{"compound": "monoclinic HfO2", "system": "(Al_Hf + Lu_Hf) complex", "method": "HSE06", "remark": "the host may rearrange around Al_Hf–Lu_Hf(+1); a lower state of Al_Hf–Lu_Hf(+1) may be missing; the host may rearrange around Al_Hf–Lu_Hf(0)", "E(1+/0) - E_VBM [eV]": 0.94, "E_CBM - E(1+/0) [eV]": 4.75}
{"compound": "Po", "space_group": "Pm-3m", "system": "(100) surface, ending in Po over Po", "method": "r2SCAN+rVV10", "Po surface-atom displacement along the outward normal, referenced to the slab center [Å]": -0.09}
{"compound": "C7H7LiO4", "space_group": "P2_1/c", "system": "point defect Cl_O, site 4e at 0.07 0.14 0.79", "method": "r2SCAN+rVV10 with HSE06 band edges", "remark": "further charges may be stable", "number of unpaired electrons in the +1 charge state": 0.00, "number of unpaired electrons in the 0 charge state": 1}
{"compound": "LaAgAl", "space_group": "Pnma", "system": "neutral point defect Va_Al, Al-rich", "method": "r2SCAN", "ΔEf without atomic relaxation [eV]": 1.45, "change in net magnetic moment [Bohr magnetons]": 0.0}
{"compound": "Ba7Ga4Sb9", "space_group": "Pmmn", "system": "(001) facet, top layer Sb, then Ba, Ba2Sb4, 2 Ga and 2 Ga", "method": "r2SCAN+rVV10", "surface formation energy [J m-2]": 0.55}
{"compound": "Sc3C4", "space_group": "P4/mnc", "method": "r2SCAN", "formation energy per atom [eV per atom]": -0.55}
{"compound": "La2ScAlO6", "space_group": "P2_1/c", "system": "point defect Mg_La, in the growth that favours it most", "method": "r2SCAN with HSE06 band edges", "defect formation energy E^f for a mid-gap Fermi level [eV]": 0.69}
{"compound": "SrMn2Sb2", "space_group": "P-3m1", "system": "neutral point defect Va_Sb, Sb-rich", "method": "r2SCAN+rVV10", "defect formation enthalpy ΔHf [eV]": 3.74}